Computed values

- surface reaction BH(ads) → B(ads) + H(ads) on Ru(10$\bar{1}$5): r²SCAN+rVV10//rev-vdW-DF2 (remark: not checked against measurements) reaction energy at infinite separation of the adsorbed species -0.33 eV
- surface reaction BCl(ads) → B(ads) + Cl(ads) on Mo(110): RPBE//rev-vdW-DF2 (remark: not checked against measurements) reaction energy at infinite separation of the adsorbed species -0.43 eV